First-principles data

compound	space group	observed	functional	density [g/cm³]	energy above competing phases [meV/atom]	cohesive energy [eV/atom]	states at Fermi level [per eV per atom]
Hf2S	P6_3/mmc, no. 194	density = 11 g/cm³ (x-ray)	DFT-r2SCAN	11.15	-41	6.44	0.37